Simulation summary

SiO$_2$ on fully strained Si$_{0.75}$Ge$_{0.25}$(001) (a$_∥$ = a_Si), Si dangling bond (backed by two Si and one Ge, a model of the Pb1 centre) with added S near the interface, 1.0 angstroms inside the Si$_{0.75}$Ge$_{0.25}$ from interface 1 by HISS (remark: one site in one model; the site was built around H, so may be tight; a lower structure may be missing; the passivant also bonds to other atoms; its depth differs with its charge; not checked against measurements) => E$_{bind}$ of S (isolated-atom reference, positive = stable against loss of the atom), same charge -1 with and without the atom 4.15 eV, BE w.r.t. free S atom (positive = bound, E$_F$ at Si$_{0.75}$Ge$_{0.25}$ CB edge) 4.15 eV
amorphous SiO$_2$ with a surface F coverage of 4.1 nm⁻², etch step (*O)3SiF + COF2(g) → (*O)2SiF2 + *OCOF (COF2 breaking the Si-O back bond), Si site with initial bond lengths Si-F 1.56 Å and Si-O 1.61, 1.62, 1.64 Å, breaking the 1.64 Å bond, 1.45 nm² cell by r2SCAN+rVV10 (remark: this method missed its lab check on barriers; one patch of a glass that a learned potential made; one site of one small amorphous model; the surface is metastable, as it has a lower form) => intrinsic activation barrier (referenced to the adsorbed reactants) 1.78 eV, barrier height relative to the separated reactants 1.37 eV, E$_a$ (reverse) 3.04 eV, overall activation barrier ΔE‡ (largest uphill difference between any state and a subsequent one) 1.78 eV
F_O defect in a-In-Zn-O (In/Zn = 5/1), O site originally coordinated by Zn (2.07 Å) and three In (2.16, 2.19 and 2.33 Å) by HISS (remark: a learned potential made the glass; not checked against measurements; one site in one model; includes a lasting rearrangement of the glass) => Fermi level, counted upwards from the conduction band minimum, at which the ion takes two electrons and parts into a neutral O vacancy and a distant ion (charge +1) 1.23 eV
amorphous gallium zinc oxide with an atomic Ga:Zn ratio of 1:5, Ga atom (bonded to 4 O; 3.87 Å from the defect) at interstitial H (charge -1; as H on metal; nearest metals Zn at 1.5 Å, Zn at 2.0 Å, Zn at 2.7 Å, Zn at 2.8 Å and Zn at 3.0 Å) by LAK on r2SCAN geometries (remark: such values missed their lab check; a learned potential made the glass; usually not the lowest form at this charge; the sign means little, as η is near 1) => gallium-71 quadrupolar coupling C_Q 13.5 MHz
WOCl$_4$* on Si-terminated tetragonal WSi$_2$(112) precovered with 14.5 Si*/nm², supercell area of 1.24 nm² by rev-vdW-DF2 (remark: this method missed its lab check on clean surfaces; the surface itself rearranges; the layer rearranges into a lower form than its reference; an adsorbed state may be short-lived; the search may have missed a lower arrangement of the layer; the clean surface was searched harder than the layer) => change in E$_{ads}$ with respect to the pristine surface (positive = less strongly bound) 0.39 eV
alpha-Al$_2$O$_3$ (space group R$\bar{3}$c, rhombohedral), Hg$_{Al}$ defect, μ$_{tot}$(q = +2) = 1 μB, μ$_{tot}$(q = +1) = 2 μB by HSE06 hybrid DFT (remark: such values missed their lab check) => structural relaxation energy of the q = +2 state from the atomic positions of the q = +1 state 0.89 eV, S (q = +2, from the q = +1 geometry) 15, effective vibrational energy ħΩ of the charge +2 state along the +2/+1 configuration coordinate 43 meV, structural relaxation energy of the q = +1 state from the atomic positions of the q = +2 state 1.11 eV, S (q = +1, from the q = +2 geometry) 19, effective vibrational energy ħΩ of the charge +1 state along the +2/+1 configuration coordinate 46 meV
β-Si3N4(0001) with 6.0 NH2 and 6.0 NH per nm², band of the rock of CH3 bonded to N (the highest in wavenumber of 3 such; 2 modes per cell) at the reacting site after the step N-H* + HfCp(NMe2)3 → N-Hf(C5H5)(NMe2)2* + HNMe2, 1.5 nm² cell by GGA-PBEsol (remark: not checked against measurements; the product may have lower forms; rough, from few k-points) => sum of the two in-plane components of the infrared intensity per cell 84 km/mol
amorphous phase of In-Ga-Zn-O with 3:1:1 cation stoichiometry, O vacancy holding one H (charge +1) by r2SCAN meta-GGA (remark: not checked against measurements; a learned potential made the glass; without the cell's charged background, about 0.2 eV higher per unit of positive charge; with the core hole its sign may differ; some sites include a lasting rearrangement of the glass) => O 1s core-level shift ΔE$_B$ in the initial-state approximation, averaged over all O within 4 Å of the defect and referenced to those atoms without the defect (mean value for 24 sites) 0.09 eV, ΔBE(O 1s) (initial state, with defect minus without for the same atoms, mean over O at r ≤ 4 Å from the defect, min over 24 sites) -0.17 eV, highest of 24 per-site averages of the initial-state O 1s XPS binding energy shift for oxygen within 4 Å of the defect, with respect to the same atoms in its absence 0.20 eV
otherwise H-passivated 4H-SiC(0001), reaction PH3(g) → PH2* + H* (dissociative adsorption) at two neighbouring top atoms (bare Si and bare Si), 0.98 nm² supercell by HSE06-D3(BJ)//r2SCAN+rVV10 (remark: not checked against measurements; its electronic state is in doubt) => adsorption energy of the reactant before it reacts (negative values mean binding) -1.30 eV, energy of reaction, from isolated reactants to product -3.58 eV
monoclinic HfO$_2$, Sc$_{Hf}$-Cu$_{i}$, charge -1, spin 1/2, about C1 symmetry, nucleus: Cu with 3 O at 1.94 to 2.27 Å, 1 Sc at 2.58 Å and 3 Hf at 2.58 to 2.75 Å, part of the defect and with the most spin by HSE06 hybrid DFT (remark: not checked against measurements; this charge is never the stable one) => C$_Q$(⁶³Cu) -47.2 MHz, EFG asymmetry parameter η 0.38
cyclo[CCHCHCHCH] adsorbed on Ru/Si-terminated CsCl-type RuSi(110) precovered with 14.4 Si per nm², supercell area of 0.97 nm² by optB88-vdW//rev-vdW-DF2 (remark: the same calculation in rev-vdW-DF2 missed its lab check on clean surfaces) => energy of formation from CH$_4$(g) and H$_2$(g) 5.69 eV, change in E$_{ads}$ with respect to the pristine surface (positive = less strongly bound) 0.02 eV
amorphous phase of In-Ga-Zn-O with 1:3:2 cation stoichiometry, O atom (bonded to 1 In, 1 Ga and 1 Zn; 3.20 Å from the defect) at an O vacancy holding one H (charge -1; as H on metal; the missing O was bonded to 2 Ga and 1 Zn; nearest metals Ga at 1.5 Å, Ga at 1.6 Å, Zn at 2.0 Å, Ga at 3.5 Å and Zn at 3.5 Å) by r2SCAN meta-GGA (remark: such values missed their lab check; a learned potential made the glass; metals trap two of the electrons, and in HSE06 such forms are almost never as stable as charge +1) => NQCC C_Q for ¹⁷O 5.49 MHz, EFG asymmetry parameter η 0.35
rearranged form of bare C54-TiSi$_2$(001), after adsorbing 11.5 Br per nm², reaction 1/2 Br2(g) → Br(surface), 1.57 nm² supercell by RPBE//r2SCAN+rVV10 (remark: not checked against measurements; a rebuilt layer, which a real surface needn't reach) => integral reaction energy at this coverage, averaged from zero coverage -1.27 eV, coverage-averaged reaction energy, 7.7 nm⁻² → this coverage -0.79 eV
ZnSe (F-43m) with As on 3.12% of the Se sites (6.9×10²⁰ cm⁻³), periodic array of neutral dopants, at the undoped r2SCAN lattice, no spin-orbit coupling by TASK on r2SCAN geometries (remark: not checked against measurements; the mass is rough, as the band is strongly mixed) => band velocity at the Fermi surface normalized to the undoped band's (corrected for the dopant array's band folding) 0.96
regular O atom near the interface of SiO2 on the polar faces of 4H-SiC, 0.9 Å into the amorphous SiO2 from interface 1, the Si face, (0001), of 4H-SiC against SiO2, total charge +1, reaction: H in a bond of the channel → H on the interface's O by r2SCAN meta-GGA (remark: one path at one site in one model; not checked against measurements) => E$_{TS}$ − E$_{FS}$ 1.11 eV
N dangling bond backed by three Ga, with the N replaced by Se, near the HfO$_2$/GaN(0001) interface, 1.2 Å from the HfO$_2$/N-face GaN(000$\bar{1}$) interface (interface 2), on the GaN side by r2SCAN meta-GGA (remark: one site in one model; not checked against measurements) => passivation reaction energy (negative if exothermic) exchanging atoms with trigonal Se and N2 molecules (Fermi level at mid-gap of GaN) 0.17 eV
Si$_2$Cl$_6$* → SiCl$_2$SiCl$_3$* + Cl* step on PtSi(011) with Si termination, axes b < a < c, and 5.1 F per nm² preadsorbed, supercell area of 1.58 nm² by harmonic transition-state theory on rev-vdW-DF2 (remark: this method missed its lab check on clean surfaces' barriers; the layer rearranges into a higher form than its reference, and a lower one may exist; may be too fast, as any rise to the separated fragments isn't counted) => log10(k$_f$/s⁻¹) at 200 °C -17.7, log10(k$_f$/s⁻¹) at 300 °C -12.5, log10(k$_f$/s⁻¹) at 400 °C -8.8, log10 of the reactive sticking coefficient at 300 °C, neglecting site blocking by the layer -26.3
initially bare hexagonal La$_2$O$_3$(0001) surface with 2 Cl in place of each of 1.7 O per nm², 1.20 nm² supercell by r2SCAN+rVV10 => mean net atomic charge (Bader) before modification, surface La that gains 1 added Cl neighbours 2.09 e, mean net atomic charge (Bader) after modification, surface La with 1 added Cl neighbors 2.07 e, d$_{bb}$(La–O), mean over intact back bonds, before modification, surface La bonded to 1 added Cl 2.558 Å, mean d(La–O) of intact back bonds, post-modification, surface La with 1 added Cl 2.516 Å
an extra Mo atom in amorphous CaMgSi2O6, charge +1, Fermi level at mid-gap, mean over cells' lowest sites by r2SCAN+rVV10 on r2SCAN geometries (remark: not checked against measurements; a learned potential made the glass) => solution energy with respect to elemental bulk Mo 2.21 eV, insertion energy relative to an isolated Mo atom -3.77 eV
insertion channel of the gas-phase SiCl$_2$ + RhH(CO)$_4$ reaction leading to Rh(SiHCl$_2$)(CO)$_4$ by ωB97M-V//ωB97X-D3(BJ) (remark: this method missed its lab check on activation energies) => enthalpy barrier at 298 K with respect to the free reactants on the singlet potential energy surface 68.4 kJ mol⁻¹
β-Ga$_2$O$_3$, Au$_{Ga}$ defect, q = -2, 6-fold coordinated Ga site, host Ga–O bond lengths 1.94–2.07 Å by r2SCAN meta-GGA (remark: such values missed their lab check) => initial-state O 1s core-level binding-energy shift relative to the perfect crystal (single atom 2.2 Å from the defect center, lower value of the 2 inequivalent sites at that distance) -1.65 eV, initial-state ΔE$_B$(O 1s) w.r.t. perfect crystal (avg. of 2 atoms at r = 2.2 Å from defect center, higher-valued of 2 site types at this r) -0.62 eV, initial-state O 1s core-level shift ΔE$_B$ with respect to the perfect crystal for the atom at 2.4 Å from the defect centre -1.40 eV, O 1s binding-energy shift from the defect-free crystal in the initial-state approximation (average of 2 atoms 2.6 Å from the defect center) -1.38 eV, initial-state O 1s core-level shift ΔE$_B$ with respect to the perfect crystal for the atom at 3.2 Å from the defect centre -0.49 eV, initial-state O 1s core-level shift ΔE$_B$ with respect to the perfect crystal for the atom at 3.3 Å from the defect centre -0.72 eV
GaInO$_4$Zn (space group R3m, rhombohedral), Rh$_{In}$ defect, ordered model, q = 0, defect density 1e20 cm⁻³, orientational average by PBEsol (partly with r2SCAN force constants) + T-matrix and Boltzmann transport (remark: the same calculation in r2SCAN missed its lab check; the real, disordered material conducts heat much less well; probably a little high, from the phonon mesh) => reduction in lattice thermal conductivity at 300 K 5.3 %, defect-induced thermal resistivity at 300 K 2.5 m K/kW
tetragonal (P42/nmc) HfO2 with Mg on 6.25% of the cation sites and Mo on 6.25% of the cation sites, stress-free, one quasi-random Hf28Mg2Mo2O64 cell by GGA-PBEsol (remark: not checked against measurements; the tetragonal cell is distorted, and is tetragonal only on average) => average ion-clamped dielectric constant ε$_∞$ 5.28
HfSSe (S-Hf-Se from the bottom) on GaSe bilayer in AbbA CaB stacking, bottom-up stacking notation, uppercase anions, strained into a commensurate 1×1 cell by rev-vdW-DF2 (remark: not checked against measurements; sensitive to the choice of valence shells) => stacking energy relative to AbbA BcA 13.57 meV per unit cell, spacing of the atomic planes bounding the van der Waals gap 3.163 Å